DFT results

crystal  system  method  Si-C Wiberg bond order (bond to the leaving group)  IAO net charge q(Si) of the central atom [e]  IAO atomic charge on the departing C atom [e]  Wiberg bond index (WBI) for the new Si-F bond
intermediate in the aqueous cleavage of the Si-C bond of Si(OH)3-CH3 (a cluster model of a low-k organosilicate) by HF with H3O⁺  3 further explicit waters, etchant at 1 mol/L, its parts already together, associative path; at this point: adduct  ωB97M-V/SMD//B3LYP-D4  0.79  1.84  -0.93  0.51